Calculated properties

formula, symmetry, case, theory, Seebeck coefficient at 900 K (doping 1e+18 per cm³) [μV/K], Seebeck coefficient at 900 K (doping 1e+19 per cm³) [μV/K], Seebeck coefficient at 900 K (doping 1e+20 per cm³) [μV/K], Seebeck coefficient at 900 K (doping 1e+21 per cm³) [μV/K]
K3NaP2O6F2, P-3m1, holes, r2SCAN + SOC, 781, 583, 385, 188